First-principles data

According to r²SCAN molecular dynamics, the recoil ejection of S from the surface of monolayer of MoS2, then modified (S replaced by 2 O: 2.9 per nm²) (1.40 nm² slab at 0 K, S launched at 7.75 eV along the outward normal from 2.17 Å below the top atom, 4 bonds to substrate Mo, single run) has a kinetic energy of the S along the normal (at 8.1 fs) of 6.43 eV, a kinetic energy of the S along the normal (at 17.57 fs) of 4.06 eV, a kinetic energy of the S along the normal (at 27.66 fs) of 2.44 eV, a kinetic energy of the S along the normal (at 43.21 fs) of 1.58 eV, a kinetic energy of the S along the normal (at 61.12 fs) of 1.07 eV and a kinetic energy of the S along the normal (at 82.12 fs) of 0.82 eV.